Computed values

crystal & case & functional & remark & distance of the leaving S from the S under attack [Å] & distance between the attacked S and the O of the molecule [Å] & internuclear distance r from the transferred H to the O of the attacking molecule [Å] & r(leaving S···transferred H) [Å] \\
\hline
amorphous phase of GeS$_{2}$ & reaction S-S + CH3OH → S-OCH3 + H-S of one molecule with one S-S bond, at one 2.06 Å bond picked for a low transition state, with the attacked S bonded to 1 S and 1 Ge, and the leaving S to 1 S and 1 Ge at an angle of 100° to the bond, with the molecule beside it, before it reacts & r²SCAN+rVV10 & a learned potential made the glass & 2.06 & 6.63 & 0.97 & 6.79 \\